* Zr2RuAl3 (space group P6_3/mmc, No. 194): DFT-r2SCAN net moment 0.1 μB/atom
* NaTlTe (space group P4/nmm, No. 129): DFT-HSE06 computed band gap 1.7 eV